DFT results

We ran DFT-HSE06 on Mo$_{7}$Cr in R-3m and found that its density of states within about 0.4 eV of the Fermi level is 0.482 states/eV per atom. When neutral interstitial B in BaCa$_{3}$Pd in Pm-3m (40-atom cell, chemical potentials of the pure elements) is calculated with r2SCAN+SOC (remark: doubtful: it includes the strain energy of another functional's geometry), the formation energy is 1.46 eV. We ran PET-OMAD-S (machine-learned potential) on Pd4Au3Sn in I4/mmm and found that its shear modulus (Hill average) is 44.50 GPa, its Young's modulus (Hill average) is 122.6 GPa, its elastic constant C11 is 222.3 GPa, its elastic constant C12 is 116.9 GPa, its elastic constant C13 is 157.4 GPa and its elastic constant C33 is 197.1 GPa. When a neutral Li interstitial in Cd4HgZnS6 in P3m1 (36-atom cell, from the pure elements) is calculated with DFT-HSE06 (remark: doubtful: it includes the strain energy of another functional's geometry), the formation energy is -0.12 eV. When As substituting for Se in NaHSe in Ama2 (1 in 16) is calculated with DFT-PBEsol (remark: doubtful: the result may have an error that comes from the set-up or the analysis), the largest spin moment on one atom is 0.097 μB. When an isolated sheet of HfSn$_{2}$S$_{2}$Se$_{4}$ is calculated with r2SCAN+rVV10, the electron affinity is 5.53 eV. When a neutral As vacancy (site 2 of 3) in In5GaP3As3 in Cm (36-atom cell) is calculated with DFT-HSE06 (remark: doubtful), the net spin moment of the cell is 0.250 μB and the largest spin moment on one atom is 0.028 μB. We ran r2SCAN+rVV10 on Nb$_{3}$Ru in Fm-3m and found that its density of states within about 0.4 eV of the Fermi level is 0.589 states/eV per atom. When Lu at the Hf position (site 2 of 4) in Hf$_{4}$S$_{3}$Se$_{4}$Te in P3m1 (substituted fraction x = 1/12) is calculated with r2SCAN+SOC, the density of states within about 0.4 eV of the Fermi level is 0.138 states/eV per atom. When W3MoSSe7 in Pm is calculated with DD-r2SCANH, the calculated widest gap near the Fermi level is 1.408 eV and the calculated gap between filled and empty levels is 1.408 eV. We ran HISS on the (100) face of dittmarite-type KH2NiPO5 (5.5 Å thick film) and found that its ionization energy is 7.27 eV. When Ti2VSi2 in P4/mbm is calculated with DFT-r2SCAN, the density is 4.658 g/cm³, the mean distance to the nearest neighbour is 2.454 Å, the lattice constant a is 6.449 Å, the lattice constant c is 3.477 Å and the mean distance from V to its 4 nearest neighbours is 2.532 Å. When Pb$_{2}$SeTe(001) surface in P4/nmm (film thickness 12.6 Å) is calculated with PET-OMat-S (machine-learned potential), the surface energy is 0.10 J/m2. We ran SCAN+rVV10 on a neutral P interstitial in Rb$_{2}$PdP$_{2}$ in Cmcm (30-atom cell, chemical potentials of the pure elements) (remark: doubtful: it includes the strain energy of another functional's geometry) and found that its formation energy is 0.29 eV. When 4H-metallic silver(10-11) surface (film thickness 11.4 Å) is calculated with rVV10, the density of states within about 0.2 eV of the Fermi level is 0.305 states/eV per atom. We ran DFT-PBEsol on europium(10-11) surface in P6$_{3}$/mmc (film thickness 11.6 Å) and found that its net magnetic moment is 7.55 μB/atom.